Computed values

Compound, Symmetry, Case, Theory, Remark, Result
Cu3Au-type Pt3Sc, -, DFT-r2SCAN optimised crystal structure, r2SCAN+SOC, -, areal ballistic conductance for transport normal to the (001) plane 0.683 ×10¹⁵ S/m²; areal ballistic conductance for transport normal to the (110) plane 0.689 ×10¹⁵ S/m²; areal ballistic conductance for transport normal to the (111) plane 0.719 ×10¹⁵ S/m²
a-SiO2 (4.1 OH/nm²), -, "dicarbonyl(cyclopentadienyl)cobalt adsorbed, 1.45 nm² surface unit cell, gas-phase pressure of 10 Pa", transition-state theory on optB88-vdW//r2SCAN+rVV10, not checked against measurements; one patch of a glass that a learned potential made; the slab has a lower form, "log10 of the fractional coverage of physisorbed or chemisorbed intact molecules in equilibrium with the gas at 250 °C, not counting reactions -3.6"
interstitial oxygen in amorphous InGaZnO4 quenched at 270 K/ps, -, "charge -2, as an oxide ion, with O bonded to Ga at 1.93 Å, In at 2.19 Å, In at 2.20 Å, In at 2.32 Å", r2SCAN, a learned potential made the glass, highest harmonic vibrational frequency of the defect atoms (host fixed) 566 cm⁻¹; Bader effective charge of that O -1.32 e
gaseous AlMe(OSiMe3)⁺, -, "singlet, rearranged, cation of: methyl(trimethylsiloxo)aluminium", ωB97X-D3(BJ), -, minimum Al-C distance 1.902 Å; Al–O interatomic distance 1.687 Å
gaseous SeBr2, -, name: selenium dibromide, ωB97X-D3(BJ), -, "harm. freq. (mode 1/3, ascending) 109 cm⁻¹; harm. freq. (mode 2/3, ascending) 326 cm⁻¹; harm. freq. (mode 3/3, ascending) 326 cm⁻¹"
diamond-cubic Ge, #227, nickel interstitial, r2SCAN with HSE06 band edges, a lower state may be missing; a further charge may be stable; this method missed its lab check, stable dopant charge state q (the only one) 0.00 e
decomposition of surface-bound CH2C(O)CHC(CH)O to surface-bound CH2C(O)CHC(C)O and hydrogen adatom on Ru(10-11), -, -, RPBE//rev-vdW-DF2, not checked against measurements, "energy change of the surface reaction, each species adsorbed on its own -0.37 eV"
gas-phase reaction MoO2Cl2(thf) → MoO2Cl2 + THF, -, thf: tetrahydrofuran, a collision-limit estimate on ωB97M-V//PBE0-D3(BJ), not checked against measurements; at the collision or kT/h limit, log10 of an upper bound on the high-pressure rate constant in s⁻¹ at 300 °C 13.1
4H-CSi, #186, "carbon vacancy defect neighboring boron replacing carbon, 4H polytype, charge 0, spin 1/2, on the quasi-cubic site of C and the quasi-cubic site of C, about C1 symmetry, nucleus: C with 4 Si at 1.87 to 1.88 Å, 4.87 Å from the atom with the most spin", DD-PBE0 on HSE06 geometries, -, isotropic ¹³C hyperfine coupling constant 20.8 MHz; dipolar ¹³C hyperfine coupling constant T (A∥ = a_iso + 2T) 3.48 MHz; site spin magnetisation (Voronoi-cell integration) 0.037 electrons
gas-phase reaction VCp2 → VCp + Cp, -, -, a collision-limit estimate on ωB97M-V//PBE0-D3(BJ), not checked against measurements, log10 of an upper bound on the high-pressure rate constant in s⁻¹ at 200 °C -34.9; log10 of an upper bound on the high-pressure rate constant in s⁻¹ at 300 °C -25.2; log10 of an upper bound on the high-pressure rate constant in s⁻¹ at 400 °C -18.4
amorphous In-Ga-Zn oxide (In:Ga:Zn = 1:2:1), -, "O atom (bonded to 2 Ga and 1 Zn at 1.80 to 1.94 Å), defect-free, quenched sample 2", r2SCAN with semicore states, such values missed their lab check; a learned potential made the glass, ¹⁷O NMR quadrupolar coupling parameter C_Q 5.04 MHz
bare Cu(111), -, "W atom (bonded to 6 C) of intact adsorbed W(CO)6, coverage 1.14 per nm²", r2SCAN+rVV10, "at best metastable, as a reacted form is lower", shortest W–C bond length 2.00 Å; d_max(W–C) 2.21 Å; height h above the top non-H atom of the adsorbate-free slab 2.7 Å
"Hf(NMe2)4 adsorbed on AlN(0001), with NH2 on three in four of the top Al atoms and NH3 on the rest", -, molecularly adsorbed at 1.00 per nm², r2SCAN+rVV10, the slab has an unscreened polarization field, shortest non-bonded adsorbate H to surface H distance 2.08 Å; largest-magnitude change in C-H bond length on adsorption (signed) 0.011 Å
Pca2_1 Hf0.5Zr0.5O2 (111) slab in vacuum (3 cation layers), -, "P ∥ c, alternating Hf/Zr planes, 4 H2O(ads)/45 Å² on each face", r2SCAN+rVV10, not checked against measurements, "effective coordination number in cation layer 1, counted from the positively polarized surface 6.5; effective coordination number in cation layer 2, counted from the positively polarized surface 6.5; effective coordination number in cation layer 3, counted from the positively polarized surface 6.7"
amorphous Al2O3 film on amorphous InGaZnO4, -, O atom (bonded to 3 Al at 1.78 to 1.89 Å; 2.9 Å from the defect's centre; 5.3 Å into the amorphous Al2O3 from the interface) at an O vacancy with added Cl (charge +1; 5.2 Å into the amorphous Al2O3 from the interface) in a stack, PBEsol ΔSCF on HSE06 geometries, atoms' shifts narrowly missed their lab check; one small model of the interface, "O 1s binding energy shift with respect to the same atom without the defect 0.66 eV; ΔE_B^initial(O 1s) vs. the same atom without the defect 0.79 eV; O 1s ΔBE, final-state part (with defect minus without, same atom) -0.13 eV"
wurtzite Al0.75Sc0.25N with Gd on 16.7% of the cation sites, -, "stress-free, one quasi-random Al28Sc12Gd8N48 cell, uniform polarization reversal through the layered hexagonal structure", r2SCAN, the same calculation in r2SCAN+rVV10 missed its lab check; real films switch at far lower fields, "homogeneous-switching coercive field from the path's steepest slope, forward 17.2 MV/cm; backward-switching intrinsic E_c, from the steepest gradient of the energy–polarization path 19.0 MV/cm"
bare TiN(100), -, "reaction Mo(PhEt)2 → C16H19Mo* + H* (by C-H scission, on the surface's metal atoms; Mo(PhEt)2 = bis(ethylbenzene)molybdenum) at a full inhibitor layer of trimethoxy(propyl)silane (bound by Si(nPr)(OMe)3 → SiC5H13O2* + CH3O*; 1.7 per nm²), less one molecule per cell,, 1.78 nm² cell", rev-vdW-DF2//r2SCAN+rVV10, not checked against measurements; its electronic state is in doubt, adsorbed-product state energy with respect to the isolated reactants -0.91 eV
hexagonal La2Al2I (lanthanum aluminum iodide), #194, DFT-r2SCAN optimised crystal structure, r2SCAN+SOC, "without dispersion, so weakly bound layers or chains may lie too far apart", areal ballistic conductance for transport normal to the (0001) plane 0.0880 ×10¹⁵ S/m²; areal ballistic conductance for transport normal to the (10-10) plane 0.297 ×10¹⁵ S/m²; areal ballistic conductance for transport normal to the (11-20) plane 0.304 ×10¹⁵ S/m²; areal ballistic conductance for transport normal to the (10-11) plane 0.291 ×10¹⁵ S/m²
"bilayer BN (0° twist, sliding from Ab Bc to Ab Ca)", -, "8 GPa out-of-plane compression, bottom-to-top site notation, anions capitalized", rev-vdW-DF2, not checked against measurements, "lattice constant (fixed at the monolayer value) 2.509 Å; change in the vacuum-to-vacuum electric potential difference, top minus bottom -661.1 mV; switchable 2D polarisation (half the magnitude of the change in vertical dipole per unit area) 2.927 pC/m; 2D stiffness coefficient C11 of a single layer 290.0 N/m; 2D stiffness coefficient C12 of a single layer 63.8 N/m"
gas-phase reaction Lu(OtBu)3 → Lu(OH)(OtBu)2 + Me2C=CH2, -, -, transition-state theory on PBE0-D3(BJ), not checked against measurements, log10 k∞ (s⁻¹) at 200 °C -16.7; log10 k∞ (s⁻¹) at 300 °C -11.5; log10 k∞ (s⁻¹) at 400 °C -7.8
an adlayer of C2H4 on Ir(111), -, 1.03 nm² cell, rev-vdW-DF2, -, integral adsorption energy per adsorbate at 6.8 nm⁻² (negative if bound) -1.03 eV
low-k organosilicate glass (SiCOH) with a 1:3 CH3:Si ratio (Si30C10O55H30 supercell), -, "reaction Si-CH3 + HF → Si-F + CH4 of one molecule with one Si-CH3 bond, scission of a representative 1.83 Å bond, with 3 O and 1 C around the attacked silicon and 3 H and 1 Si around the leaving carbon, whose other bonds lie 110°, 111° and 112° from it", r2SCAN+rVV10, the glass is a bond-switching model, "zero-point contribution to the precursor-state energy (referenced to the gas-phase molecule and pristine glass) 0.07 eV; zero-point energy (ZPE) contribution to the transition state energy, referenced to the isolated molecule and the empty glass -0.02 eV; ZPE correction to the reaction energy (relative to the free gas and the empty glass, by-product removed to the gas phase) 0.04 eV"
gas-phase dissociative electron attachment e⁻ + CF3C≡CF → CF3CC + F⁻, -, parent molecule: tetrafluoropropyne, B2GP-PLYP-D3(BJ)//ωB97X-D3(BJ), not checked against measurements, thermodynamic energy threshold E_thr at 0 K 2.35 eV
"fcc Rh(111) with 8.0 nm⁻² of F, randomly deposited and then annealed", -, "sample-averaged (N = 2), 100 Å² surface area per cell", LAK + Boltzmann transport, the same calculation in r2SCAN missed its lab check, surface diffuseness 1 − p (0 = fully specular) 0.933; (ρ_film − ρ_0)·t/2 for a thick film with two identical surfaces 4.83 μΩ cm nm